First-principles data

r²SCAN run on CoPd4Ti5 (space group Pmm2, No. 25) finished: atomic volume = 15 Å^3/atom
r²SCAN run on BaF8Sr2 (space group Immm, No. 71) finished: atomic volume = 15 Å^3/atom
r²SCAN run on Eu2O7Pb2 (space group Fd-3m, No. 227) finished: atomic volume = 14 Å^3/atom
r²SCAN run on Fe6ScTi5 (space group Immm, No. 71) finished: atomic volume = 13 Å^3/atom
r²SCAN run on Ca2Mg3Pd2 (space group C2/m, No. 12) finished: atomic volume = 23 Å^3/atom
r2SCAN+rVV10 run on Rb2CeCu2Se4 (space group C2/m) finished: atomic volume = 26 Å^3/atom
r2SCAN+rVV10 run on K4LiPa3Se8 (space group R-3m) finished: atomic volume = 29 Å^3/atom
r²SCAN run on BaGe2Rh3 (space group Imma, No. 74) finished: atomic volume = 18 Å^3/atom